Calculated properties

In-Ga-Zn oxide (amorphous, 3:1:2 metal atomic ratio), O atom (neighbours Zn at 1.83 Å (which has 3 O), In at 2.07 Å (6 O), In at 2.08 Å (5 O); 2.52 Å from the defect) at an O vacancy holding two H (charge +1; as two H on metals; the missing O was bonded to 2 In, 1 Ga and 1 Zn; nearest metals In at 2.1 Å, In at 2.1 Å, Ga at 2.3 Å, Zn at 2.8 Å and Ga at 3.3 Å) by r2SCAN (remark: a learned potential made the glass; this form is never the stable one in HSE06) -> atomic s spin population ρs in the PAW sphere 0.003 electrons, p component of the local spin magnetization in the PAW sphere 0.123 electrons
InGaZnO₄ (amorphous), Ga atom (bonded to 4 O; 3.81 Å from the defect) at an O vacancy holding one H (charge -1; as H on metal; the missing O was bonded to 3 In and 1 Ga; nearest metals In at 1.6 Å, In at 1.8 Å, In at 2.2 Å, Zn at 3.5 Å and Ga at 3.6 Å) by HSE06 on r2SCAN geometries (remark: such values missed their lab check; a learned potential made the glass; metals trap two of the electrons, and in HSE06 such forms are almost never as stable as charge +1; the sign means little, as η is near 1) -> gallium-71 quadrupolar coupling C_Q -15.6 MHz
B19 WIr (Pmma), r2SCAN structure, axes b < a < c by PBEsol -> average Fermi velocity 6.66 ×10⁵ m/s
amorphous SiO₂ slab bearing 4.1 OH per square nanometer of surface, band of the scissor of CH2 bonded to C and N (mixed with the antisymmetric deformation of CH3 bonded to N; the higher in wavenumber of 2 such; 2 modes per cell) at the reacting site after the step O-H* + Hf(NEtMe)4 → O-Hf(NEtMe)3* + HNEtMe, 1.5 nm² surface cell by r2SCAN+rVV10 (remark: such values missed their lab check in r2SCAN+rVV10; one small patch, and a learned potential made the glass; the product may have lower forms) -> ν̃_harm of the band's lowest-wavenumber component 1507 cm⁻¹, maximum harmonic wavenumber among the band's modes 1512 cm⁻¹
a free neutral Mg atom, lowest spin-unrestricted state found by scalar-relativistic r2SCAN -> net number of unpaired spins 0.00, highest occupied orbital energy -4.82 eV
BPSG oxide with atomic ratios B/Si = 3/14 and P/Si = 2/14 (simulation cell Si₂₈B₆P₄O₇₅), reaction P=O + H2O → P(OH)-OH of one molecule with one P=O bond, arithmetic mean across 3 typical bonds by rev-vdW-DF2 on r2SCAN+rVV10 geometries (remark: the same calculation in r2SCAN+rVV10 missed its lab check on reaction energies; the glass is a bond-switching model) -> product-state energy with the free molecule plus empty glass as the zero of energy (negative = more stable) -0.02 eV
HZO (HfZrO₄) (Pc), pair made of H at an interstitial site and a F substitutional on O (Hᵢ–F_O), polar orthorhombic phase, Hf and Zr in alternate (001) planes, charge +1, spin 1/2, on the O site with 1 Hf and 2 Zr at a mean 2.11 Å, about C1 symmetry, nucleus: Zr with 7 O at 2.07 to 2.21 Å, 3.34 Å from the atom with the most spin by PBEsol on HSE06 geometries (remark: not checked against measurements; this charge is never the stable one) -> quadrupole interaction constant eQV_zz/h for zirconium-91 16.3 MHz
SiCl₃⁻ formation from Co(SiCl₃)(CO)₄ by gas-phase DEA with loss of neutral Co(CO)₄ by B2GP-PLYP-D3(BJ)//ωB97X-D3(BJ) (remark: not checked against measurements; the double hybrid and the other functionals disagree; spin-contaminated) -> thermochemical threshold Eth(0 K) 1.53 eV